Computed values

thermal ALD of Ru on Ru(0001) from Ru(cymene)(chd), then CH3CH2I, then H2, doses: 10 Pa for 2 s then 100 Pa for 10 s then 100 Pa for 10 s, with 5 s purges, chd: 1,3-cyclohexadiene, cymene: p-cymene by a mean-field microkinetic model on rev-vdW-DF2 (worse than guessing on published processes) (remark: this model missed its lab check; the model has no sink for the precursor's carbon, so any that stays limits growth; no growth of Ru, with solid C favoured; that may be false, as this functional puts deposition too far uphill) -> net areal density of Ru atoms added per cycle at 300 °C 0.00 atoms/nm², net areal density of Ru atoms added per cycle at 400 °C 0.11 atoms/nm²